Relaxed structures from a DFT study of Zn on Cd's site in Mg3CdTe4 (P-43m)

They can include metastable forms and reference structures, such as a clean host or a free molecule. Learned potentials proposed many of the starting structures, and made any amorphous part.

A periodic cell (Cd5Mg18Te24Zn), relaxed in r2SCAN+rVV10:
48
Lattice="6.4584 -6.4584 6.4584 6.4584 -6.4584 -6.4584 6.4584 12.9167 0" pbc="T T T"
Zn 12.911 6.453 -6.453
Te 8.008 -4.91 -4.917
Te 11.369 4.913 -4.912
Te 11.273 -1.655 -4.843
Te 8.099 1.651 -4.844
Mg 9.661 -6.463 -3.267
Mg 6.452 -3.253 -3.274
Mg 9.687 -0.001 -3.252
Mg 12.918 3.251 -3.275
Mg 9.713 6.459 -3.269
Te 11.26 -4.824 -1.663
Te 8.093 -1.655 -1.671
Te 11.284 1.65 -1.669
Te 8.115 4.821 -1.664
Te 4.807 -4.807 -1.644
Te 14.553 -1.631 -1.64
Te 4.822 1.626 -1.638
Te 14.565 4.801 -1.645
Te 11.371 -11.368 -1.543
Te 8.002 11.366 -1.543
Mg 9.718 -9.708 -0.006
Cd 12.903 -6.447 -0.014
Mg 9.688 -3.224 -0.008
Mg 16.176 -3.2 -0.001
Cd 6.453 -0.035 -0.015
Cd 12.924 0.028 -0.013
Mg 3.203 3.2 -0.006
Mg 9.687 3.221 -0.009
Cd 6.473 6.44 -0.012
Cd 12.916 6.455 -0.029
Mg 9.657 9.706 -0.006
Te 11.263 -8.075 1.642
Te 8.09 -4.828 1.62
Te 4.826 -1.663 1.647
Te 11.288 -1.624 1.62
Te 8.085 1.621 1.618
Te 14.547 1.663 1.648
Te 11.283 4.824 1.62
Te 8.11 8.074 1.643
Mg 12.912 -3.231 3.22
Mg 9.686 -0.002 3.224
Mg 6.461 3.227 3.219
Mg 9.647 -6.463 3.255
Mg 6.457 -3.267 3.255
Mg 12.915 3.264 3.256
Mg 9.726 6.461 3.254
Te 8.088 -1.636 4.823
Te 11.287 1.629 4.824

A periodic cell (Cd5Mg18Te24Zn, charge +2), relaxed in r2SCAN+rVV10 with forces of up to 0.10 eV/Å left:
48
Lattice="6.4584 -6.4584 6.4584 6.4584 -6.4584 -6.4584 6.4584 12.9167 0" pbc="T T T"
Te 11.282 -1.641 -4.825
Te 8.086 1.636 -4.821
Te 7.463 -5.452 -4.622
Te 11.922 5.464 -4.62
Mg 9.689 0.001 -3.245
Mg 9.663 -6.601 -3.094
Mg 6.318 -3.258 -3.091
Mg 13.064 3.261 -3.094
Mg 9.712 6.604 -3.095
Te 11.24 -4.822 -1.666
Te 8.11 -1.675 -1.69
Te 14.479 -1.574 -1.691
Te 4.896 1.57 -1.688
Te 11.27 1.677 -1.692
Te 8.138 4.818 -1.671
Te 8.155 -8.152 -1.413
Te 4.768 -4.768 -1.415
Mg 15.796 -3.57 -0.422
Mg 3.565 3.555 -0.416
Cd 12.852 -6.428 0.017
Mg 9.682 -3.229 -0.014
Cd 6.526 -0.039 -0.003
Cd 12.849 0.034 -0.006
Mg 9.691 3.223 -0.016
Cd 6.52 6.416 0.012
Mg 3.153 -3.142 0.12
Mg 16.226 3.134 0.12
Cd 12.917 6.452 0.094
Te 8.11 -4.796 1.639
Te 4.816 -1.57 1.65
Te 11.269 -1.64 1.61
Te 8.103 1.639 1.612
Te 11.261 4.79 1.64
Te 11.319 -8.112 1.668
Te 14.555 1.569 1.65
Te 8.051 8.108 1.663
Mg 9.689 -6.448 3.176
Mg 6.454 -3.213 3.17
Mg 12.924 -3.19 3.195
Mg 9.686 -0.002 3.178
Mg 6.446 3.19 3.194
Mg 12.919 3.211 3.174
Mg 9.683 6.447 3.173
Te 4.83 -4.831 4.77
Te 8.021 -1.577 4.791
Te 11.35 1.571 4.792
Te 14.546 4.826 4.774
Zn 12.913 6.454 5.905

A periodic cell (Cd11Mg36Te48Zn), relaxed in r2SCAN+rVV10:
96
Lattice="6.4584 12.9167 6.4584 6.4584 6.4584 -12.9167 -6.4584 12.9167 -6.4584" pbc="T T T"
Zn -0.002 19.374 -19.361
Te 1.548 20.923 -17.821
Mg 0 16.174 -16.168
Mg 3.2 19.377 -16.169
Mg 3.232 12.911 -16.136
Mg 3.231 25.833 -16.141
Te 4.808 21.005 -14.564
Te 4.821 14.557 -14.548
Te 1.632 17.743 -14.545
Te 4.821 27.469 -14.546
Mg 3.26 9.657 -12.91
Cd -0.003 12.917 -12.912
Cd 6.46 12.925 -12.912
Mg 3.228 16.15 -12.911
Cd -0.003 19.376 -12.909
Cd 6.46 19.382 -12.913
Mg 3.227 22.601 -12.916
Cd 6.459 25.834 -12.912
Te 4.827 11.284 -11.28
Te 1.634 14.553 -11.274
Te 8.098 14.555 -11.273
Te -1.636 17.742 -11.274
Te 4.824 17.745 -11.274
Te 1.634 21.011 -11.275
Te 8.11 21.004 -11.258
Te 4.826 24.192 -11.28
Te 8.097 27.464 -11.271
Mg 3.257 6.458 -9.711
Mg -0.006 9.69 -9.679
Mg 6.461 9.659 -9.713
Mg 3.233 12.916 -9.684
Mg -0.004 16.146 -9.678
Mg 6.463 16.151 -9.681
Mg 3.226 19.376 -9.678
Mg 9.718 19.378 -9.65
Mg 6.462 22.602 -9.678
Mg 3.235 25.835 -9.687
Mg -3.263 12.912 -9.649
Te 4.824 8.093 -8.091
Te 1.638 11.282 -8.089
Te 8.092 11.265 -8.109
Te -1.639 14.549 -8.087
Te 4.825 14.557 -8.09
Te 1.628 17.746 -8.08
Te 8.094 17.744 -8.083
Te 4.817 21.015 -8.083
Te 1.637 24.205 -8.09
Te 8.107 24.181 -8.075
Te 4.829 27.484 -8.105
Te 11.371 20.919 -7.995
Mg 3.23 3.23 -6.453
Cd -0.002 6.457 -6.454
Mg -3.26 9.717 -6.452
Mg 3.233 9.688 -6.455
Cd 0.003 12.917 -6.456
Cd 6.473 12.92 -6.464
Mg -3.259 16.116 -6.45
Mg 3.23 16.149 -6.452
Mg 9.719 16.177 -6.45
Cd 6.456 19.379 -6.452
Cd -0.008 19.379 -6.439
Mg 3.222 22.608 -6.445
Te 11.372 17.829 -4.904
Te 1.637 8.094 -4.817
Te -1.634 11.285 -4.82
Te 4.833 11.287 -4.826
Te 1.638 14.552 -4.819
Te 8.115 14.566 -4.828
Te -1.654 17.722 -4.822
Te 4.821 17.747 -4.815
Te 1.625 21.025 -4.795
Te 8.089 21.013 -4.815
Te 4.804 24.208 -4.802
Mg -0.002 3.197 -3.191
Mg 3.228 6.457 -3.219
Mg 0 9.691 -3.225
Mg 6.46 9.69 -3.224
Mg 3.234 12.916 -3.227
Mg -0.004 16.142 -3.228
Mg 6.465 16.149 -3.231
Mg 3.223 19.376 -3.217
Mg 0.001 22.636 -3.19
Te 1.632 4.822 -1.627
Te 4.823 8.098 -1.628
Te 1.639 11.284 -1.631
Te 4.828 14.556 -1.637
Te 1.631 17.731 -1.627
Te 8.108 17.748 -1.645
Te 4.803 21.024 -1.62
Te 1.542 24.288 -1.535
Mg 3.233 9.693 0.011
Cd 6.46 12.921 0.003
Mg 3.234 16.142 0.01
Te 4.829 11.289 1.642
Te 8.094 14.551 1.641
Te 4.833 17.722 1.657

A periodic cell (Cd5Mg18Te24Zn), relaxed in HSE06:
48
Lattice="6.4584 -6.4584 6.4584 6.4584 -6.4584 -6.4584 6.4584 12.9167 0" pbc="T T T"
Zn 12.911 6.453 -6.453
Te 8.008 -4.91 -4.917
Te 11.369 4.913 -4.912
Te 11.273 -1.655 -4.843
Te 8.099 1.651 -4.844
Mg 9.661 -6.463 -3.267
Mg 6.452 -3.253 -3.274
Mg 9.687 -0.001 -3.252
Mg 12.918 3.251 -3.275
Mg 9.713 6.459 -3.269
Te 11.26 -4.824 -1.663
Te 8.093 -1.655 -1.671
Te 11.284 1.65 -1.669
Te 8.115 4.821 -1.664
Te 4.807 -4.807 -1.644
Te 14.553 -1.631 -1.64
Te 4.822 1.626 -1.638
Te 14.565 4.801 -1.645
Te 11.371 -11.368 -1.543
Te 8.002 11.366 -1.543
Mg 9.718 -9.708 -0.006
Cd 12.903 -6.447 -0.014
Mg 9.688 -3.224 -0.008
Mg 16.176 -3.2 -0.001
Cd 6.453 -0.035 -0.015
Cd 12.924 0.028 -0.013
Mg 3.203 3.2 -0.006
Mg 9.687 3.221 -0.009
Cd 6.473 6.44 -0.012
Cd 12.916 6.455 -0.029
Mg 9.657 9.706 -0.006
Te 11.263 -8.075 1.642
Te 8.09 -4.828 1.62
Te 4.826 -1.663 1.647
Te 11.288 -1.624 1.62
Te 8.085 1.621 1.618
Te 14.547 1.663 1.648
Te 11.283 4.824 1.62
Te 8.11 8.074 1.643
Mg 12.912 -3.231 3.22
Mg 9.686 -0.002 3.224
Mg 6.461 3.227 3.219
Mg 9.647 -6.463 3.255
Mg 6.457 -3.267 3.255
Mg 12.915 3.264 3.256
Mg 9.726 6.461 3.254
Te 8.088 -1.636 4.823
Te 11.287 1.629 4.824

A periodic cell (Cd5Mg18Te24Zn, charge +2), relaxed in HSE06 with forces of up to 0.30 eV/Å left:
48
Lattice="6.4584 -6.4584 6.4584 6.4584 -6.4584 -6.4584 6.4584 12.9167 0" pbc="T T T"
Te 11.276 -1.641 -4.832
Te 8.093 1.636 -4.829
Te 7.434 -5.482 -4.599
Te 11.949 5.491 -4.599
Mg 9.689 0.001 -3.245
Mg 9.669 -6.608 -3.09
Mg 6.312 -3.253 -3.087
Mg 13.068 3.254 -3.089
Mg 9.706 6.611 -3.091
Te 11.242 -4.826 -1.67
Te 8.106 -1.674 -1.69
Te 14.481 -1.58 -1.689
Te 4.894 1.577 -1.687
Te 11.274 1.675 -1.692
Te 8.135 4.822 -1.674
Te 8.154 -8.151 -1.413
Te 4.768 -4.769 -1.414
Mg 15.797 -3.571 -0.421
Mg 3.567 3.559 -0.417
Cd 12.854 -6.429 0.016
Mg 9.683 -3.23 -0.016
Cd 6.524 -0.037 -0.005
Cd 12.852 0.031 -0.007
Mg 9.691 3.224 -0.017
Cd 6.519 6.419 0.013
Mg 3.155 -3.144 0.117
Mg 16.223 3.137 0.118
Cd 12.917 6.453 0.094
Te 8.109 -4.797 1.641
Te 4.818 -1.571 1.647
Te 11.271 -1.638 1.609
Te 8.101 1.637 1.61
Te 14.554 1.569 1.647
Te 11.263 4.792 1.641
Te 11.322 -8.113 1.665
Te 8.049 8.108 1.66
Mg 9.693 -6.448 3.176
Mg 6.454 -3.211 3.171
Mg 12.929 -3.191 3.189
Mg 9.686 -0.002 3.173
Mg 6.442 3.191 3.188
Mg 12.918 3.209 3.174
Mg 9.679 6.446 3.173
Te 8.089 -8.09 4.774
Te 8.025 -1.577 4.793
Te 11.347 1.572 4.795
Te 11.287 8.084 4.771
Zn 12.914 6.454 5.895

A periodic cell (Cd5Mg18Te24Zn, charge +2), relaxed in DD-RSH-CAM:
48
Lattice="6.4584 -6.4584 6.4584 6.4584 -6.4584 -6.4584 6.4584 12.9167 0" pbc="T T T"
Te 11.27 -1.646 -4.831
Te 8.099 1.642 -4.828
Te 7.447 -5.47 -4.583
Te 11.935 5.478 -4.582
Mg 9.688 0.001 -3.247
Mg 9.676 -6.612 -3.084
Mg 6.309 -3.247 -3.08
Mg 13.07 3.248 -3.082
Mg 9.699 6.614 -3.085
Te 11.24 -4.821 -1.673
Te 8.112 -1.677 -1.694
Te 14.483 -1.587 -1.697
Te 4.892 1.583 -1.695
Te 11.268 1.677 -1.695
Te 8.138 4.817 -1.677
Te 8.161 -8.158 -1.413
Te 11.219 8.153 -1.414
Mg 15.797 -3.571 -0.423
Mg 3.568 3.56 -0.42
Cd 12.855 -6.431 0.015
Mg 9.683 -3.231 -0.016
Cd 6.523 -0.035 -0.007
Cd 12.853 0.029 -0.009
Mg 9.691 3.226 -0.018
Cd 6.519 6.421 0.012
Mg 3.154 -3.144 0.118
Mg 16.223 3.137 0.119
Cd 12.917 6.454 0.096
Te 8.114 -4.793 1.646
Te 4.814 -1.574 1.649
Te 11.267 -1.644 1.611
Te 8.105 1.643 1.612
Te 14.558 1.572 1.649
Te 11.259 4.789 1.646
Te 11.319 -8.117 1.668
Te 8.052 8.112 1.664
Mg 9.695 -6.448 3.174
Mg 6.453 -3.21 3.17
Mg 12.931 -3.191 3.185
Mg 9.686 -0.001 3.168
Mg 6.439 3.19 3.184
Mg 12.919 3.207 3.172
Mg 9.677 6.446 3.171
Te 8.099 -8.099 4.766
Te 8.031 -1.58 4.785
Te 11.341 1.575 4.787
Te 11.276 8.094 4.763
Zn 12.914 6.454 5.898

A periodic cell (Cd5Mg18Te24Zn), relaxed in DD-RSH-CAM:
48
Lattice="6.4584 -6.4584 6.4584 6.4584 -6.4584 -6.4584 6.4584 12.9167 0" pbc="T T T"
Te 8.019 -4.899 -4.9
Te 11.354 4.897 -4.9
Te 11.271 -1.655 -4.841
Te 8.104 1.652 -4.841
Mg 9.664 -6.463 -3.265
Mg 6.451 -3.252 -3.268
Mg 9.687 -0.001 -3.251
Mg 12.922 3.248 -3.267
Mg 9.708 6.464 -3.263
Te 11.261 -4.823 -1.665
Te 8.094 -1.656 -1.672
Te 11.281 1.651 -1.67
Te 8.115 4.818 -1.667
Te 4.807 -4.807 -1.643
Te 14.552 -1.634 -1.642
Te 4.824 1.629 -1.641
Te 17.811 1.561 -1.559
Te 14.568 4.805 -1.645
Te 8.021 11.352 -1.561
Mg 9.712 -9.704 -0.003
Cd 12.905 -6.446 -0.013
Mg 9.687 -3.227 -0.01
Mg 16.17 -3.204 -0.006
Cd 6.457 -0.032 -0.014
Cd 12.92 0.025 -0.013
Mg 3.204 3.2 -0.005
Mg 9.688 3.223 -0.01
Cd 6.473 6.44 -0.012
Cd 12.917 6.455 -0.023
Mg 9.661 9.702 -0.003
Zn 6.457 12.914 -0.001
Te 11.264 -8.079 1.643
Te 8.092 -4.824 1.625
Te 4.825 -1.663 1.646
Te 11.281 -1.628 1.621
Te 8.092 1.626 1.621
Te 14.548 1.661 1.646
Te 11.281 4.821 1.626
Te 8.109 8.077 1.643
Mg 9.655 -6.459 3.249
Mg 12.913 -3.23 3.216
Mg 9.687 0 3.225
Mg 6.46 3.226 3.217
Mg 9.718 6.458 3.249
Mg 6.458 -3.262 3.252
Mg 12.915 3.257 3.252
Te 8.091 -1.637 4.82
Te 11.285 1.633 4.823
